DFT results

Calculations on the A step (close-packed, with a square microfacet) on the Ti-ended (111) surface of TiN in Fm-3m (unreconstructed, one layer high, from the vicinal (113) surface with terraces 4.3 Å wide, lowest-energy edge termination in PBEsol at midway chemical potentials, whose least coordinated atom is N with 3 neighbours, with 1.3 more N atoms per period than the crystal and its terraces would have) with LDA on rescaled PBEsol geometries (remark: the same calculation in r2SCAN+rVV10 missed its lab check; the unreconstructed terrace may be unstable against steps) yield a ledge energy per edge period with μ at the mean of its pure-element bounds of -707 meV, a step energy per unit length at chemical potentials midway between the pure-element limits of -239.1 meV/Å, a formation energy per step period at the chemical potential of elemental titanium of 2197 meV and a formation energy per step period at the chemical potential of elemental nitrogen of -3611 meV.